Simulation summary

compound; theory; remark; result
single K atom on freestanding pristine monolayer 1T-PtS2; r2SCAN+rVV10; this method missed its lab check; "binding strength at the deepest site, measured from the isolated atom (positive if bound) 2.25 eV; energy of the transition state for crossing the sheet, with the free atom as zero 4.21 eV; E_f at the lowest-energy site (μ_K = bulk K) -1.33 eV; transition-state energy for passing through the sheet, relative to bulk K 5.14 eV"
one Co atom on free-standing pristine monolayer 1H-WSe2, at 6% biaxial tension; rev-vdW-DF2 on r2SCAN+rVV10 geometries; the same calculation in r2SCAN+rVV10 missed its lab check; binding strength at the deepest site, measured from the isolated atom (positive if bound) 3.46 eV